DFT results

Co8IrS8 [Fm-3m, No. 225] / r²SCAN / calculated band gap including spin-orbit coupling: 0.00 eV
Tl2(BF4)F4 [C222, No. 21] / r²SCAN / calculated band gap including spin-orbit coupling: 0.00 eV
Sc2Mg2CuAuZn2 [P-4m2, No. 115] / r²SCAN / calculated band gap including spin-orbit coupling: 0.00 eV
ZnMnHfS4 [Imma, No. 74] / r²SCAN / calculated band gap including spin-orbit coupling: 0.00 eV
Mg2AuIn2 [I4/mmm, No. 139] / r²SCAN / calculated band gap including spin-orbit coupling: 0.00 eV
Mg2Pt6B [Fm-3m, No. 225] / r²SCAN / calculated band gap including spin-orbit coupling: 0.00 eV
Ca2TiTaN4 [P2/m, No. 10] / r²SCAN / calculated band gap including spin-orbit coupling: 0.00 eV
Ti3TaGa2C2 [P3m1, No. 156] / r²SCAN / calculated band gap including spin-orbit coupling: 0.00 eV
CsCuScTe3 [P21/m, No. 11] / HSE06 / calculated band gap including spin-orbit coupling: 0.00 eV
FrHgAs [P63/mmc, No. 194] / HSE06 / calculated band gap including spin-orbit coupling: 0.22 eV
Mg4Au5Sb [P4/mmm, No. 123] / r²SCAN / calculated band gap including spin-orbit coupling: 0.00 eV
Y2NiTe [R3m] / HSE06 / calculated band gap including spin-orbit coupling: 0.00 eV